With r²SCAN+rVV10, we obtain for KRh2Sb2 in I4/mmm a theoretical density of 6.61 g/cm³, a signed distance to the hull of all other phases (positive above) of -15 meV/atom, a cohesive energy per atom of 4.16 eV/atom and a density of states at the Fermi level of 0.34 per eV per atom. Calculations on Zr2O3I2 in C2/m with r2SCAN yield a theoretical density of 5.55 g/cm³, a signed distance to the hull of all other phases (positive above) of 101 meV/atom and a cohesive energy per atom of 5.90 eV/atom. Calculations on CsMgScSe2S in P21/m with r²SCAN+rVV10 yield a theoretical density of 3.77 g/cm³, a signed distance to the hull of all other phases (positive above) of 54 meV/atom and a cohesive energy per atom of 4.30 eV/atom. With r2SCAN, we obtain for TiS in P-6m2 a theoretical density of 4.47 g/cm³, a signed distance to the hull of all other phases (positive above) of -124 meV/atom, a cohesive energy per atom of 5.47 eV/atom and a density of states at the Fermi level of 0.15 per eV per atom. Measurements on TiS (hexagonal, P63/mmc) find a density of 4.46 g/cm³ (theoretical density).